Computed values

[DFT (r2SCAN)] ordered Hf0.5Zr0.5O2 (No. 7), hafnium-site silver, polar orthorhombic, layer-by-layer Hf/Zr ordering on (001), defect charge -3 (remark: such values missed their lab check): O 1s XPS binding energy shift from the pristine host (initial-state approximation, one atom 2.2 Å away from the defect center) = -0.78 eV, oxygen 1s initial-state core-level shift (CLS) in binding energy with respect to the pristine crystal, for the one atom with the lower value among 2 inequivalent types 2.3 Å from the center of the defect = -0.85 eV, O 1s BE shift vs. defect-free bulk in the initial-state approximation (single atom 2.3 Å from the defect centre, higher-valued of 2 environments at this distance) = -0.74 eV, initial-state O 1s core-level binding energy shift relative to pristine bulk for an atom 2.5 Å from the defect center (3rd highest value among 3 inequivalent site types at that distance) = -0.95 eV, initial-state ΔEB(O 1s) w.r.t. perfect crystal (one atom at r = 2.5 Å from defect center, 2nd highest value of 3 site types at this r) = -0.85 eV, initial-state ΔEB(O 1s), defective minus perfect crystal, for a single atom 2.5 Å from the defect centre (highest signed value of 3 site types there) = -0.74 eV
[DFT (r2SCAN)] monoclinic HfO2 (P21/c), interstitial H next to interstitial H, charge 0 (remark: such values missed their lab check): oxygen 1s initial-state core-level shift (CLS) in binding energy with respect to the pristine crystal, for the one atom with the lower value among 2 inequivalent types 2.1 Å from the center of the defect = -0.05 eV, O 1s BE shift vs. defect-free bulk in the initial-state approximation (single atom 2.1 Å from the defect centre, higher-valued of 2 environments at this distance) = 0.04 eV, initial-state ΔEB(O 1s) w.r.t. perfect crystal (avg. of 2 atoms at r = 2.2 Å from defect center, lower-valued of 2 site types at this r) = -0.08 eV, O 1s BE shift vs. defect-free bulk in the initial-state approximation (single atom 2.2 Å from the defect centre, higher-valued of 2 environments at this distance) = 0.02 eV, O 1s XPS binding energy shift from the pristine host (initial-state approximation, one atom 2.6 Å away from the defect center) = 0.00 eV, O 1s XPS binding energy shift from the pristine host (initial-state approximation, one atom 3.0 Å away from the defect center) = 0.03 eV
[DFT (r2SCAN)] alpha-alumina (No. 167), aluminum-site copper, q = -2 (remark: such values missed their lab check): mean initial-state O 1s binding energy shift of 3 atoms at 1.9 Å from the defect centre, relative to the pristine crystal = -1.36 eV, mean initial-state O 1s binding energy shift of 3 atoms at 2.5 Å from the defect centre, relative to the pristine crystal = -1.75 eV, mean initial-state O 1s binding energy shift of 3 atoms at 3.0 Å from the defect centre, relative to the pristine crystal = -0.63 eV, O 1s XPS binding energy shift from the pristine host (initial-state approximation, one atom 4.2 Å away from the defect center) = -0.98 eV